| Crystal | Space group | Functional | Result |
|---|---|---|---|
| Sc2Mg3Ag2Au | P-4m2 | r2SCAN meta-GGA | bare intraband plasma frequency ħω_p 4.57 eV; smallest eigenvalue of the unscreened plasma frequency tensor 4.09 eV; lowest volume plasmon energy E_p 11.42 eV; −ε_1/ε_2 at 633 nm 0.34; solar energy absorption of an opaque layer 37 %; luminous transmittance of a 10 nm thick film 38 % |
| ThPtGa | P-62m | r2SCAN meta-GGA | bare intraband plasma frequency ħω_p 2.85 eV; smallest eigenvalue of the unscreened plasma frequency tensor 2.40 eV; lowest volume plasmon energy E_p 14.87 eV; solar energy absorption of an opaque layer 44 %; luminous transmittance of a 10 nm thick film 20 %; hyperbolic spectral bandwidth Δ(ħω) 0.00 eV |